DFT results

MACE-MPA-0 (machine-learned potential) predicts that trigonal TaNi2P2 (space group P-3m1) has an elastic modulus C44 of 55.37 GPa, a Poisson's ratio from the Hill-averaged bulk and shear moduli of 0.329, a polycrystalline P-wave velocity of 5.170 km/s, an isotropic aggregate VS of 2.610 km/s and a ΘD (elastic) of 365.5 K.
SevenNet-0 (machine-learned potential) predicts that tetragonal Ti2AgAl8 (space group P4/mmm) has an elastic modulus C44 of 19.88 GPa, a Poisson's ratio from the Hill-averaged bulk and shear moduli of 0.397, a polycrystalline P-wave velocity of 5.331 km/s, an isotropic aggregate VS of 2.205 km/s and a ΘD (elastic) of 291.1 K.
PET-OMat-S (machine-learned potential) predicts that Mn2AuGe (space group P4/mmm) has an elastic modulus C44 of 52.82 GPa, a Poisson's ratio from the Hill-averaged bulk and shear moduli of 0.295, a polycrystalline P-wave velocity of 3.391 km/s, an isotropic aggregate VS of 1.827 km/s and a ΘD (elastic) of 246.6 K.
SevenNet-0 (machine-learned potential) gives VMoC2 (space group R3m) an elastic modulus C44 of 96.54 GPa, a Poisson's ratio from the Hill-averaged bulk and shear moduli of 0.389, a polycrystalline P-wave velocity of 7.500 km/s, an isotropic aggregate VS of 3.196 km/s and a ΘD (elastic) of 502.0 K.
SevenNet-l3i5 (machine-learned potential) gives rhombohedral ordered Mg0.4Zn0.6Se0.8Te0.2 (space group R3m) an elastic modulus C44 of 14.80 GPa, a Poisson's ratio from the Hill-averaged bulk and shear moduli of 0.331, a polycrystalline P-wave velocity of 4.014 km/s, an isotropic aggregate VS of 2.016 km/s and a ΘD (elastic) of 226.6 K.
EAM (force field) gives tetragonal Au4Pd3 (space group I4/mmm) an elastic modulus C44 of 54.50 GPa, a Poisson's ratio from the Hill-averaged bulk and shear moduli of 0.405, a polycrystalline P-wave velocity of 3.699 km/s, an isotropic aggregate VS of 1.475 km/s and a ΘD (elastic) of 197.4 K.
Stillinger-Weber (force field) gives rhombohedral ordered Cd0.8Zn0.2Se0.2Te0.8 (space group R3m) an elastic modulus C44 of 18.85 GPa, a Poisson's ratio from the Hill-averaged bulk and shear moduli of 0.300, a polycrystalline P-wave velocity of 3.610 km/s, an isotropic aggregate VS of 1.929 km/s and a ΘD (elastic) of 203.2 K.
EAM (force field) gives NiAu8 (space group I4/mmm) an elastic modulus C44 of 48.67 GPa, a Poisson's ratio from the Hill-averaged bulk and shear moduli of 0.410, a polycrystalline P-wave velocity of 3.389 km/s, an isotropic aggregate VS of 1.326 km/s and a ΘD (elastic) of 176.3 K.
MACE-MPA-0 (machine-learned potential) gives rhombohedral RbK2LaBr6 (space group R3) an elastic modulus C44 of 4.66 GPa, a Poisson's ratio from the Hill-averaged bulk and shear moduli of 0.356, a polycrystalline P-wave velocity of 2.397 km/s, an isotropic aggregate VS of 1.134 km/s and a ΘD (elastic) of 108.0 K.
PET-MAD-S 1.6 (machine-learned potential) gives trigonal LaPtSb (space group P3m1) (remark: doubtful) an elastic modulus C44 of 32.23 GPa, a Poisson's ratio from the Hill-averaged bulk and shear moduli of 0.351, a polycrystalline P-wave velocity of 3.480 km/s, an isotropic aggregate VS of 1.669 km/s and a ΘD (elastic) of 189.8 K.
PBEsol predicts that tetragonal ordered Ba0.5Sr0.5WO4 (space group I-4m2) has an elastic modulus C44 of 17.88 GPa, a maximum zone-centre phonon frequency ω_max of the modelled cell of 952.3 cm^-1, a Poisson's ratio from the Hill-averaged bulk and shear moduli of 0.359, a polycrystalline P-wave velocity of 3.973 km/s, an isotropic aggregate VS of 1.863 km/s and a ΘD (elastic) of 238.6 K.
PET-MAD-S 1.6 (machine-learned potential) gives tetragonal Y3Au2Ge (space group P4/mmm) an elastic modulus C44 of 24.53 GPa, a Poisson's ratio from the Hill-averaged bulk and shear moduli of 0.379, a polycrystalline P-wave velocity of 3.416 km/s, an isotropic aggregate VS of 1.510 km/s and a ΘD (elastic) of 178.1 K.